{"formula": "4H-SiC (P63mc) with Zn on 6.25% of the Si sites (3.0×10²¹ cm⁻³)", "case": "periodic array of neutral dopants, site beside 4 C (hexagonal), at the undoped r2SCAN lattice, site symmetry 3m, no spin-orbit coupling", "xc": "HSE06 on r2SCAN geometries", "remark": "not checked against measurements; another form is close in energy, and other methods may prefer it; unreliable, as the coarse k-mesh may polarize the carriers falsely; its carriers are neither clearly free nor bound", "magnetic moment per dopant [μB]": 0.15, "magnetic moment on Zn [μB]": 0.02, "magnetic moment on Zn's neighbors [μB]": 0.06}
{"formula": "second transition state of the Si-N bond-breaking wet-etch reaction between aqueous H3PO4 and Si(NH2)2(OH)-NHSiH3 (SiN_x cluster model)", "case": "2 further explicit waters, etchant at 1 mol/L, associative path; at this point: Si-O forms", "xc": "B3LYP-D4/C-PCM", "Si-N distance (bond to the leaving group) [Å]": 1.743, "magnitude of the imaginary frequency [cm-1]": 161, "Si-O distance (forming bond) [Å]": 2.258, "angle between the forming bond and the bond to the leaving group [degrees]": 167}
{"formula": "diffusion of the O interstitial or interstitialcy in bulk WC-type TaN", "xc": "RPBE", "remark": "not checked against measurements", "migration barrier [eV]": 3.76}
{"formula": "m-hafnium oxide", "case": "barium-vacancy pair (BaHf–VO), on the O site with 3 Hf neighbours at a mean 2.08 Å, net spin 0 μB at charge 0 and 1 μB at charge -1", "xc": "HSE06", "remark": "the host also self-traps holes; from an extrapolated curve; such barriers missed their lab check, and real ones can be far lower", "Marcus capture barrier (hole capture at charge -1) [eV]": 2.12}
{"formula": "one additional N atom incorporated in an amorphous Mo2C matrix", "case": "in one cell, at the most stable site, with nearby atoms Mo 2.06, Mo 2.10, Mo 2.11, Mo 2.13, Mo 2.13, Mo 2.24 Å away, without zero-point energy", "xc": "r²SCAN", "remark": "not checked against measurements; a cell of the glass isn't fully settled; a learned potential made the glass", "solution energy at the most stable site (per atom, from N2 gas) [eV]": -1.47}
{"formula": "the second transition state in the aqueous cleavage of the B-N bond of B(OH)2-NHBH2 (a cluster model of boron nitride) by water", "case": "3 further explicit waters, in pure water, associative path; at this point: 3 H transfers", "xc": "ωB97M-V/SMD//B3LYP-D4", "B-N Wiberg bond order (bond to the leaving group)": 0.64, "intrinsic atomic orbital charge on the central B [e]": 0.86, "intrinsic atomic orbital charge on the leaving N [e]": -0.83}
{"formula": "amorphous In-Ga-Zn oxide (In:Ga:Zn = 5:1:6)", "case": "O atom (bonded to 2 In and 1 Zn; 2.62 Å from the defect) at interstitial H (charge -1; as H on metal; nearest metals Zn at 1.7 Å, In at 1.9 Å, Zn at 2.2 Å, Zn at 3.3 Å and In at 3.5 Å)", "xc": "LAK on r2SCAN geometries", "remark": "such values missed their lab check; a learned potential made the glass; usually not the lowest form at this charge", "quadrupole coupling C_Q of ¹⁷O [MHz]": 3.96}
{"formula": "amorphous InGaZnO4 (a-InGaZnO4)", "case": "O atom (neighbours Ga at 1.84 Å (which has 4 O), In at 2.12 Å (5 O), In at 2.16 Å (5 O); 3.27 Å from the defect) at an O vacancy with one H 3.4 Å away (charge -1; as H on metal; the missing O was bonded to 3 In and 1 Ga; the metals nearest to the vacant site are Ga at 1.5 Å, Zn at 1.9 Å, Ga at 2.2 Å, Zn at 3.2 Å and Ga at 3.3 Å)", "xc": "r²SCAN", "remark": "such values missed their lab check; a learned potential made the glass; metals trap two of the electrons, and in HSE06 such forms are almost never as stable as charge +1", "quadrupole coupling C_Q of ¹⁷O [MHz]": 5.13, "field-gradient asymmetry η": 0.32}
{"formula": "W2N (ditungsten nitride)", "sg": "No. 141", "case": "iron interstitial (Fe(i))", "xc": "r²SCAN", "remark": "not checked against measurements; the host's order may not be its lowest; the ideal crystal is unstable in this method; a lower, disordered structure isn't counted", "solution energy (against bulk Fe) [eV]": 4.64}
{"formula": "Ta4N3", "sg": "No. 139", "case": "Nb(i) diffusion, vacancy-ordered rock-salt structure", "xc": "r²SCAN", "Bader charge of Nb (at the transition state) [e]": 0.55, "magnetic moment of Nb (at the transition state) [μB]": 0, "relaxation volume (at the transition state) [Å³]": 26.7, "shortest Nb-N distance (at the transition state) [Å]": 2.15, "shortest Nb-Ta distance (at the transition state) [Å]": 2.30}
{"formula": "adsorbed Ni monomer on compressively strained Ru(0001) (3%, biaxial)", "xc": "r2SCAN+rVV10", "distance to the nearest Ru atom (at the easiest hop's saddle) [Å]": 2.35, "height above the clean surface's outermost atom (at the easiest hop's saddle) [Å]": 1.91, "Bader charge (at the easiest hop's saddle) [e]": 0.11, "magnitude of its Hirshfeld spin moment (at the easiest hop's saddle) [μB]": 0.88}
{"formula": "inward hopping of F at the Si termination of tetragonal MoSi2(112)", "case": "the most weakly bound atom of an adsorbed layer of 4.8 F atoms/nm² (4 per cell), with the others left on the surface, from its most stable site up to 2.15 Å deep to that 2.15 to 4.3 Å deep", "xc": "RPBE on rescaled rev-vdW-DF2 geometries", "remark": "not checked against measurements; a host atom moved far off its site; not the effective barrier, as the route passes a lower minimum that would trap the atom", "energy of the saddle point relative to the starting site (without zero-point energy) [eV]": 3.03}
{"formula": "amorphous In-Ga-Zn oxide (In:Ga:Zn = 1:2:1)", "case": "O atom (bonded to 4 In; 2.77 Å from the defect) at an O vacancy holding two H (charge 0; as two H on metals; the missing O was bonded to 2 In, 1 Ga and 1 Zn; nearest metals Zn at 2.1 Å, In at 2.2 Å, Ga at 2.3 Å, In at 2.4 Å and In at 3.3 Å)", "xc": "LAK on r2SCAN geometries", "remark": "such values missed their lab check; a learned potential made the glass", "quadrupole coupling C_Q of ¹⁷O [MHz]": -1.90}
{"formula": "reaction Zr(N(CH3)2)3(Cp)* → Zr(CH3NCH2)(N(CH3)2)2(Cp)* + H* on Al-terminated D023-ZrAl3(110)", "xc": "optB88-vdW//rev-vdW-DF2", "remark": "the same calculation in rev-vdW-DF2 missed its lab check", "activation barrier from the adsorbed reactant [eV]": 0.73, "energy of the transition state relative to the gas-phase reactant [eV]": -1.01}
{"formula": "SiH2Cl–Cl bond-breaking step SiH2Cl2* → SiH2Cl* + Cl* on Si-terminated NbSi2(10-12) with 3.9 N(CH3)2 nm⁻² preadsorbed", "case": "1.53 nm² cell", "xc": "harmonic transition-state theory on rev-vdW-DF2", "remark": "this method missed its lab check on clean surfaces' barriers; the surface itself rearranges; the barrier may be far too high, as the path may not begin at the reactant's lowest pose; the layer rearranges into a higher form than its reference, and a lower one may exist; getting through the layer probably has a higher barrier; the saddle is mainly another motion than the bond's breaking; further bonds break past the saddle", "log10 of the backward rate constant in s⁻¹ (300 °C, per site at unit coverages)": 2.3}
{"formula": "4H-silicon carbide", "case": "copper substitutional on silicon (CuSi), 4H polytype, hexagonal (h) Si site, charge -2, 1 unpaired electron", "xc": "r²SCAN", "remark": "rough, as its electronic state depends on the k-points; sensitive to a small gap between the defect's levels", "stretching force constant between Cu and C (the 2 nearest C) [eV/Å²]": 5.7, "stretching force constant between Cu and C (the 3rd nearest C) [eV/Å²]": 5.1, "stretching force constant between Cu and C (the 4th nearest C) [eV/Å²]": 5.0}
{"formula": "gas-phase ligand exchange between Al(CH3)2Cl and TiCl4 to form Al(CH3)Cl2 and Ti(CH3)Cl3", "xc": "CCSD(T)//ωB97X-D3(BJ)", "remark": "not checked against measurements", "reaction enthalpy at 298 K [kJ/mol]": -1.7}
{"formula": "Al4Sb3As", "sg": "P-43m", "case": "Mg on Al's site, an ordered alloy", "xc": "HSE06", "remark": "not checked against measurements", "highest stable charge [e]": 0.00, "lowest stable charge [e]": -1}
{"formula": "zircon (ZrSiO4)", "case": "lithium substitutional on silicon (LiSi)", "xc": "r²SCAN", "remark": "this charge state isn't settled", "Bader charge of the Li atom (defect charge +3) [e]": 0.89, "Bader charge of the Li atom (defect charge +2) [e]": 0.88, "Bader charge of the Li atom (defect charge +1) [e]": 0.88, "Bader charge of the Li atom (defect charge 0) [e]": 0.88, "Bader charge of the Li atom (defect charge -3) [e]": 0.88}
{"formula": "a Ge dangling bond (backed by two Si and one Ge) with added Cl near the interface of SiO2 on relaxed Si0.25Ge0.75(001)", "case": "0.9 Å into the Si0.25Ge0.75 from interface 1", "xc": "HSE06", "remark": "one site in one model; the site was built around H, so may be tight; a lower structure may be missing; not checked against measurements", "passivation reaction energy (negative if exothermic) exchanging atoms with Cl2 molecules (Fermi level at mid-gap of Si0.25Ge0.75) [eV]": -1.91, "passivation reaction energy (negative if exothermic) from HCl, releasing 1/2 H2 (Fermi level at mid-gap of Si0.25Ge0.75) [eV]": -0.93}
{"formula": "bare Pt(111)", "case": "ordered monolayer of the phosphonic acid C6H7O3P (R-PO(OH)2 → RPO3* + H2, R = phenyl), 4.28 molecules per nm², 2 per cell", "xc": "rev-vdW-DF2", "remark": "this kind of calculation missed its lab check", "monolayer thickness (from the uncoated surface's top atom to the molecules', not counting H) [Å]": 7.1}
{"formula": "the reaction CH3CH(CH3)OH* → CH3CH(CH2)OH* + H* on Rh(111) precovered with 1.9 (Cp) per nm²", "case": "1.57 nm² cell", "xc": "RPBE//rev-vdW-DF2", "remark": "the reactant is unbound in this method, so this means little", "activation barrier from the adsorbed reactant [eV]": 1.20}
{"formula": "SiF(OCH3)3 + CH3OH → Si(OCH3)4 + HF (gas-phase protonolysis)", "xc": "transition-state theory with Eckart tunneling on ωB97M-V//ωB97X-D3(BJ)", "remark": "this method missed its lab check on rates", "log10 of the rate constant in cm³ molecule⁻¹ s⁻¹ (100 °C, high-pressure limit)": -27.8, "log10 of the rate constant in cm³ molecule⁻¹ s⁻¹ (200 °C, high-pressure limit)": -25.1, "log10 of the rate constant in cm³ molecule⁻¹ s⁻¹ (300 °C, high-pressure limit)": -23.3, "log10 of the rate constant in cm³ molecule⁻¹ s⁻¹ (400 °C, high-pressure limit)": -22.0}
{"formula": "titanium interstitial in methylated silica glass (SiCOH) with two methyls per three silicon atoms", "case": "charge +2, mean over cells' lowest sites", "xc": "r²SCAN", "remark": "this method missed its lab check; the glass is a bond-switching model", "distance from Ti to its nearest atom [Å]": 2.18}
{"formula": "amorphous In-Ga-Zn oxide (In:Ga:Zn = 2:1:3)", "case": "O atom (neighbours Ga at 1.89 Å (which has 5 O), Zn at 2.01 Å (4 O), In at 2.20 Å (5 O), In at 2.21 Å (5 O); 2.87 Å from the defect) at an O vacancy with one H 2.9 Å away (charge 0; as H on metal; the missing O was bonded to 3 In; the metals nearest to the vacant site are In at 2.1 Å, In at 2.5 Å, In at 2.6 Å, Ga at 2.7 Å and Ga at 3.1 Å)", "xc": "LAK on r2SCAN geometries", "remark": "a learned potential made the glass; the structure isn't a minimum in HSE06; it may ionize in a larger cell; this form is never the stable one in HSE06", "net s spin on the atom (in its PAW sphere) [electrons]": 0.007, "net p spin on the atom (in its PAW sphere) [electrons]": 0.058}
{"formula": "the transition state in the aqueous cleavage of the Si-O bond of Si(CH2Cl)(CH3)2-OSiH3 (a cluster model of a silylated oxide or low-k film) by HF with H3O⁺", "case": "3 further explicit waters, etchant at 1 mol/L, its parts already together, direct path with no adduct; at this point: Si-F forms, Si-O breaks and 3 H transfers", "xc": "B3LYP-D4/C-PCM", "Si-O distance (bond to the leaving group) [Å]": 1.843, "magnitude of the imaginary frequency [cm-1]": 394, "Si-F distance (forming bond) [Å]": 2.017, "angle between the forming bond and the bond to the leaving group [degrees]": 175}
{"formula": "ZrC", "sg": "Fm-3m", "case": "dissolved Au, rich limits set by the pure elements or spontaneous vacancies, ignoring other compounds", "xc": "PBEsol on r2SCAN geometries", "remark": "not checked against measurements", "equilibrium activation energy of diffusion as an interstitial, from its most stable site (Zr-rich) [eV]": 7.12, "equilibrium activation energy of diffusion as an interstitial, from its most stable site (C-rich) [eV]": 6.15}
{"formula": "gaseous AlMe2(hmds)", "case": "name: (bis(trimethylsilyl)amido)dimethylaluminium", "xc": "binary-encounter-Bethe (BEB) theory on Hartree-Fock orbitals with an ωB97M-V threshold", "remark": "not checked against measurements", "electron-impact ionization rate coefficient (Maxwellian electrons, kT = 2 eV) [m³/s]": 6.8e-16, "electron-impact ionization rate coefficient (Maxwellian electrons, kT = 3 eV) [m³/s]": 5.8e-15, "electron-impact ionization rate coefficient (Maxwellian electrons, kT = 5 eV) [m³/s]": 4.1e-14, "electron-impact ionization rate coefficient (Maxwellian electrons, kT = 10 eV) [m³/s]": 2.3e-13}
{"formula": "low-cristobalite SiO2(101) with 4.9 single silanol groups per square nanometre", "case": "reaction O-AlEt2* + O3 → O-AlEt(CH2CH2-OOOH)* (oxidant's insertion; following O-H* + AlEt3 → O-AlEt2* + C2H6; the grafted Al is bonded to one O and one OH of the surface), 1.63 nm² cell", "xc": "ωB97M-V//r2SCAN+rVV10", "remark": "not checked against measurements; a structure isn't fully relaxed; an electron probably moves on adsorption; its electronic state is in doubt; the surface has already gained unpaired spins", "adsorption energy before reaction (negative if bound) [eV]": -1.28}
{"formula": "rhombohedral perovskite lanthanum aluminate", "case": "gadolinium substitutional on aluminum (GdAl)", "xc": "r2SCAN with HSE06 band edges", "highest stable charge [e]": 1, "lowest stable charge [e]": 0.00}
{"formula": "ZnO (wurtzite), Y content 12.5% of cation sites, compensating cation vacancies 6.25% of cation sites", "case": "stress-free, one quasi-random Zn39Y6O48 cell", "xc": "r²SCAN", "remark": "not checked against measurements", "electromechanical coupling kt² [%]": 11.2}
{"formula": "VN (vanadium nitride)", "sg": "No. 187", "case": "Y in solid solution, rich limits set by the pure elements or spontaneous vacancies, ignoring other compounds", "xc": "r²SCAN", "remark": "this method missed its lab check; a structure wasn't relaxed in its final electronic state; this route is in doubt", "equilibrium activation energy of diffusion by V vacancies, from its most stable site (V-rich) [eV]": 6.14, "equilibrium activation energy of diffusion by V vacancies, from its most stable site (N-rich) [eV]": 3.43}